First-principles data

compound & case & method & remark & result \\
\hline
a-Si$_3$N$_4$ with 4.3 NH$_2$/nm² and 4.3 NH/nm² & reaction N-H* + HfCl4 → N-HfCl3* + HCl at a full inhibitor layer of pivalic acid (bound by tBuCOOH + NH2* → C5H9O2* + NH3; 3.4 per nm²), 1.16 nm² surface unit cell, gas-phase pressure of 10 Pa & transition-state theory on optB88-vdW//r2SCAN+rVV10 & not checked against measurements; from a constrained structure, not a true saddle; its edge-sharing tetrahedra may be unusually reactive; one patch of a glass that a learned potential made; the final products' energy is unknown; the slab has a lower form; with estimated vibrations & log10 of net reaction events per site per second at 150 °C, disregarding competing reactions -40.7; log10 of net reaction events per site per second at 250 °C, disregarding competing reactions -33.3; log10 of net reaction events per site per second at 350 °C, disregarding competing reactions -28.2 \\
a-SiO$_2$ slab with 4.1 surface OH per nm² & reaction O-[C3H9Si]* + Si2Cl6 → O-Si(SiCl3)Cl2* + [C3H9Si]Cl at a full inhibitor layer of (dimethylamino)trimethylsilane (bound by SiMe3(NMe2) + H* → SiC3H9* + C2H7N; 2.8 per nm²), less one molecule per cell,, 1.45 nm² surface unit cell, gas-phase pressure of 10 Pa & transition-state theory on optB88-vdW//r2SCAN+rVV10 & not checked against measurements; a higher saddle may lie on the way; one patch of a glass that a learned potential made; the slab has a lower form; with estimated vibrations & log10 of net reaction events per site per second at 250 °C, disregarding competing reactions -17.5; log10 of net reaction events per site per second at 400 °C, disregarding competing reactions -13.9; log10 of net reaction events per site per second at 550 °C, disregarding competing reactions -11.6 \\
bare molybdenum(110) & reaction [C5H14NSi]* + HfCl4 → Cl* + [C5H14NSi]HfCl3* at a full inhibitor layer of (dimethylamino)trimethylsilane (bound by SiMe3(NMe2) → SiC5H14N* + ½ H2; 2.0 per nm²), 1.54 nm² surface unit cell, gas-phase pressure of 10 Pa & transition-state theory on optB88-vdW//r2SCAN+rVV10 & not checked against measurements; the product can fall back, so it assumes a further step that takes 1 s; with estimated vibrations & log10 of net reaction events per site per second at 150 °C, disregarding competing reactions -14.2; log10 of net reaction events per site per second at 250 °C, disregarding competing reactions -14.1; log10 of net reaction events per site per second at 350 °C, disregarding competing reactions -13.9 \\
a-HfO$_2$ slab with 6.7 surface OH per nm² & reaction [C4H9S]* + HfCl4 → Cl* + [C4H9S]HfCl3 at a full inhibitor layer of butanethiol (bound by BuSH + OH* → C4H9S* + H2O; 3.3 per nm²), less one molecule per cell,, 1.19 nm² surface unit cell, gas-phase pressure of 10 Pa & transition-state theory on r2SCAN+rVV10 & not checked against measurements; from a constrained structure, not a true saddle; one patch of a glass that a learned potential made; the constraint may raise the top; the separated products may be too high; with estimated vibrations & log10 of net reaction events per site per second at 150 °C, disregarding competing reactions -7.3; log10 of net reaction events per site per second at 250 °C, disregarding competing reactions -2.1; log10 of net reaction events per site per second at 350 °C, disregarding competing reactions 1.3 \\
a-Al$_2$O$_3$ slab with 7.2 surface OH per nm² & reaction O-H* + MoCl5 → O-MoCl4* + HCl at a full inhibitor layer of butanoic acid (bound by nPrCOOH + OH* → C4H7O2* + H2O; 4.5 per nm²), less one molecule per cell,, 1.11 nm² surface unit cell, gas-phase pressure of 10 Pa & transition-state theory on rev-vdW-DF2//r2SCAN+rVV10 & not checked against measurements; a surface atom is drawn up, over an unknown barrier; an unconfirmed saddle; one patch of a glass that a learned potential made; the reference layer relaxed to a lower form; the separated products may be too high; the slab has a lower form; with estimated vibrations & log10 of net reaction events per site per second at 250 °C, disregarding competing reactions -6.9; log10 of net reaction events per site per second at 400 °C, disregarding competing reactions -5.4; log10 of net reaction events per site per second at 550 °C, disregarding competing reactions -4.4 \\
bare ruthenium(0001) & reaction Ru(chd)(CO)3 → Ru(chd)(CO)2* + CO* (Ru(chd)(CO)3 = tricarbonyl(1,3-cyclohexadiene)ruthenium) at a full inhibitor layer of 3-hexyne (bound by hexyne → C6H9* + ½ H2; 3.2 per nm²), 1.57 nm² surface unit cell, gas-phase pressure of 10 Pa & transition-state theory on r2SCAN+rVV10 & not checked against measurements; a higher saddle may lie on the way; from a constrained structure, not a true saddle; with estimated vibrations & log10 of net reaction events per site per second at 150 °C, disregarding competing reactions -15.3; log10 of net reaction events per site per second at 250 °C, disregarding competing reactions -13.2; log10 of net reaction events per site per second at 350 °C, disregarding competing reactions -12.0 \\
bare copper(111) & reaction [C6H13S]* + HfCp(NMe2)3 → NMe2* + [C6H13S]Hf(C5H5)(NMe2)2 (HfCp(NMe2)3 = (cyclopentadienyl)tris(dimethylamido)hafnium) at a full inhibitor layer of hexanethiol (bound by HexSH → C6H13S* + ½ H2; 6.1 per nm²), 1.48 nm² surface unit cell, gas-phase pressure of 10 Pa & transition-state theory on optB88-vdW//r2SCAN+rVV10 & not checked against measurements; a structure isn't fully relaxed; a surface atom is drawn up, over an unknown barrier; from a constrained structure, not a true saddle; the final products' energy is unknown; with estimated vibrations & log10 of net reaction events per site per second at 150 °C, disregarding competing reactions -31.7; log10 of net reaction events per site per second at 250 °C, disregarding competing reactions -26.1; log10 of net reaction events per site per second at 350 °C, disregarding competing reactions -22.3 \\
bare W(110) & reaction C7H5O* + H2O → benzaldehyde + OH* at a full inhibitor layer of benzaldehyde (bound by benzaldehyde → C7H5O* + ½ H2; 2.0 per nm²), 1.48 nm² cell, gas at 10 Pa & transition-state theory on optB88-vdW//r2SCAN+rVV10 & r2SCAN+rVV10 missed its lab check on layers' densities and losses; includes a rearrangement of the surface; the loss may only thin the layer & log10 of net reaction events per site per second at 150 °C, disregarding competing reactions -27.8; log10 of net reaction events per site per second at 250 °C, disregarding competing reactions -19.3; log10 of net reaction events per site per second at 350 °C, disregarding competing reactions -14.7; log10 of net reaction events per site per second at 450 °C, disregarding competing reactions -11.5 \\
hydroxylated monoclinic ZrO$_2$(-111) facet bearing 4.5 bridging OH groups per square nanometer & reaction Zr(NMe2)4 → Zr(NMe2)3* + NMe2* (Zr(NMe2)4 = tetrakis(dimethylamido)zirconium) at a full inhibitor layer of (dimethylamino)trimethylsilane (bound by SiMe3(NMe2) + H* → SiC3H9* + C2H7N; 3.0 per nm²), less one molecule per cell,, 1.33 nm² surface unit cell, gas-phase pressure of 10 Pa & transition-state theory on HSE06-D3(BJ)//r2SCAN+rVV10 & not checked against measurements; from a constrained structure, not a true saddle; other bonds change too; the product can fall back, so it assumes a further step that takes 1 s; with estimated vibrations & log10 of net reaction events per site per second at 150 °C, disregarding competing reactions -3.4; log10 of net reaction events per site per second at 250 °C, disregarding competing reactions -4.9; log10 of net reaction events per site per second at 350 °C, disregarding competing reactions -7.4 \\
clean TiN(100) surface & reaction [C4H9O3P]H* + Ru(EtCp)(dmpd) → [C4H9O3P]Ru(EtCp)* + Hdmpd (Ru(EtCp)(dmpd) = (2,4-dimethylpentadienyl)(ethylcyclopentadienyl)ruthenium) at a full inhibitor layer of butylphosphonic acid (bound by BuPO3H2 → PC4H10O3* + ½ H2; 5.6 per nm²), 1.78 nm² surface unit cell, gas-phase pressure of 10 Pa & transition-state theory on r2SCAN+rVV10 & not checked against measurements; from a constrained structure, not a true saddle; its electronic state is in doubt; the final products' energy is unknown; with estimated vibrations & log10 of net reaction events per site per second at 150 °C, disregarding competing reactions -99.9; log10 of net reaction events per site per second at 250 °C, disregarding competing reactions -81.1; log10 of net reaction events per site per second at 350 °C, disregarding competing reactions -68.3 \\
wurtzite-structure (B4) CoO(0001) with 5.7 bridging OH per nm², standing in for the native oxide of cobalt & reaction O-H* + Ru(EtCp)2 → O-Ru(EtCp)* + EtCpH (Ru(EtCp)2 = bis(ethylcyclopentadienyl)ruthenium) at a full inhibitor layer of acetylacetone (enol) (bound by Hacac + OH* → C5H7O2* + H2O; 2.8 per nm²), 1.40 nm² surface unit cell, gas-phase pressure of 10 Pa & transition-state theory on optB88-vdW//r2SCAN+rVV10 & not checked against measurements; a higher saddle may lie on the way; an unconfirmed saddle; other bonds change too; this method nearly closes the oxide's gap; with estimated vibrations & log10 of net reaction events per site per second at 150 °C, disregarding competing reactions -34.7; log10 of net reaction events per site per second at 250 °C, disregarding competing reactions -28.3; log10 of net reaction events per site per second at 350 °C, disregarding competing reactions -23.9 \\
Cu2O(100) with 5.6 bridging OH per nm² (a model of copper's native oxide) & reaction [C4H9S]* + Ru(EtCp)2 → EtCp* + [C4H9S]Ru(EtCp) (Ru(EtCp)2 = bis(ethylcyclopentadienyl)ruthenium) at a full inhibitor layer of butanethiol (bound by BuSH + OH* → C4H9S* + H2O; 5.6 per nm²), less one molecule per cell,, 1.43 nm² cell, gas at 10 Pa & transition-state theory on rev-vdW-DF2//r2SCAN+rVV10 & not checked against measurements; a structure isn't fully relaxed; a surface atom is drawn up, over an unknown barrier; from a constrained structure, not a true saddle; the final products' energy is unknown; with estimated vibrations & log10 of net reaction events per site per second at 150 °C, disregarding competing reactions -54.4; log10 of net reaction events per site per second at 250 °C, disregarding competing reactions -44.1; log10 of net reaction events per site per second at 350 °C, disregarding competing reactions -37.0 \\